Calculated properties

FeLa$_{3}$Sb (#99) by PET-OMat-S (machine-learned potential) => formation energy -0.48 eV per atom
Al$_{3}$In$_{3}$As$_{2}$Sb$_{4}$ (#156) by SOGGA11 => formation energy -0.13 eV per atom
KSbO2 (C2/c) by DFT-r2SCAN => formation energy -1.65 eV per atom
Ga$_{2}$InZnLa (#44) by r2SCAN+SOC => formation energy -0.54 eV per atom
TeOCl$_{2}$ (#29) by rVV10 => formation energy -0.88 eV per atom
Hg$_{2}$CuBSe$_{4}$ (#82) by TM => formation energy -0.09 eV per atom
SrInO6I (P312) by DFT-HSE06 => formation energy -1.45 eV per atom
InTl$_{2}$KF$_{4}$ (#6) by rev-vdW-DF2 (remark: doubtful: it relaxed to a cell whose proportions differ from the given one's by over 8%) => formation energy -2.01 eV per atom
Ni$_{3}$IrLu$_{2}$ (#166) by PET-OMat-S (machine-learned potential) => formation energy -0.64 eV per atom
TeAsCl (#186) by DFT (LDA) => formation energy -0.43 eV per atom
GaPtNb (#216) by SCAN (remark: doubtful: it includes the strain energy of another functional's geometry) => formation energy -0.93 eV per atom
AlPd$_{2}$ScSr (#119) by rVV10 => formation energy -0.71 eV per atom
AgSrAsO$_{4}$ (#63) by DFT-PBEsol => formation energy -1.66 eV per atom
HfZr$_{2}$N$_{3}$ (#71) by DFT-r2SCAN => formation energy -1.93 eV per atom
Cs2Ag2HfSeS3 (P1) by DFT-PBEsol => formation energy -1.06 eV per atom
Sn3Ge2 (R3m) by optB88-vdW => formation energy 0.03 eV per atom
CdZn$_{3}$Be$_{2}$S$_{4}$Te$_{2}$ (#1) by DFT-r2SCAN => formation energy -0.79 eV per atom
Au$_{2}$SiSe$_{3}$ (#44) by AM05 (remark: doubtful: it includes the strain energy of another functional's geometry) => formation energy -0.06 eV per atom
AuPSe$_{4}$ (#2) by r2SCAN+D3(BJ) => formation energy -0.08 eV per atom
SnInAg (#107) by r2SCAN+SOC => formation energy 0.10 eV per atom
InPd$_{6}$Hf (#123) by PET-OMat-S (machine-learned potential) => formation energy -0.70 eV per atom
Cu2HgIn2Se3S2 (Cm) by DFT-PBEsol => formation energy -0.40 eV per atom
YTiInAl (P4mm) by r2SCAN+D3(BJ)-ATM (remark: not the ground state) => formation energy -0.36 eV per atom
CaLaSi2 (Pmc21) by MACE-MPA-0 (machine-learned potential) => formation energy -0.65 eV per atom
Hf3ZrSe8 (P-3m1) by SOGGA (remark: doubtful: it includes the strain energy of another functional's geometry) => formation energy -1.30 eV per atom
Cu$_{2}$BaSrAs$_{2}$ (#164) by DFT-HSE06 => formation energy -0.93 eV per atom
Sn$_{2}$RbCsBr$_{6}$ (#155) by PET-OMAD-S (machine-learned potential) => formation energy -1.32 eV per atom
Mn3V2O8 (P-1) by DFT-HSE06 => formation energy -2.27 eV per atom
CaMg3SnN4 (Cm) by DFT-r2SCAN => formation energy -0.73 eV per atom
RhRuTa$_{2}$ (#225) by PET-OMAD-S (machine-learned potential) => formation energy -0.28 eV per atom
AlTa$_{3}$B$_{8}$ (#191) by DFT-r2SCAN => formation energy -0.52 eV per atom
Mo2InSn3 (Fmm2) by DFT-PBEsol => formation energy 0.03 eV per atom